Computed values

bare NiSi (010) substrate (Pnma axes, b < a, c), Br atom (bonded to Si of the surface) of reacted TiBr4 (split into Br3Ti (on Ni and Si) and Br (on Si)), surface coverage 0.89 nm⁻² | r2SCAN ΔSCF on r2SCAN+rVV10 geometries (remark: its lab check passed, but had no case like this; the thin slab distorts; the surface is metastable, as it has a lower form; other products may be lower) | BE(Br 3d5/2) relative to the Fermi edge with single-line experimental calibration 68.85 eV